First-principles data

* AgYLaSc (P4mm, No. 99): optPBE-vdW lowest ω_opt(Γ) (< 0 if imaginary) 77.53 cm^-1
* Hg3ZnSe2Te2 (Cmm2, No. 35): DFT-LDA isotropic shear modulus μ (Hill approximation) 17.09 GPa, E_Hill 47.11 GPa, polycrystalline Poisson's ratio ν (Hill average) 0.378, polycrystalline longitudinal sound velocity 3.323 km/s, vt (polycrystal) 1.472 km/s, Debye temperature derived from elastic moduli 162.1 K
* CdNaRbF6 (P312, No. 149): PET-MAD-S 1.6 (machine-learned potential) c44 12.14 GPa, polycrystalline Poisson's ratio ν (Hill average) 0.327, polycrystalline longitudinal sound velocity 3.191 km/s, vt (polycrystal) 1.617 km/s, Debye temperature derived from elastic moduli 201.7 K
* MnCu2SiSe4 (I-42m, No. 121), using the Cu2CdSiSe4 cell parameters: HSE06 hybrid DFT largest on-site spin moment 4.592 μB
* LaHBr2 (R3m, No. 160), using the LaHCl2 cell parameters: r²SCAN+D3(BJ) lowest ω_opt(Γ) (< 0 if imaginary) 113.8 cm^-1
* Al9Y2Sr (R-3m, No. 166): TM average DOS within approximately ±0.4 eV of the Fermi level 0.458 states/eV per atom
* Ga3In3Sb2P4 (Cm, No. 8), (001) in-plane biaxial strain of -0.8%: r2SCAN meta-GGA atomic volume 25.3 Å³/atom
* In2Y2Se5S (Cm, No. 8): PET-OMat-S+D3(BJ) (machine-learned potential) atomic volume 27.8 Å³/atom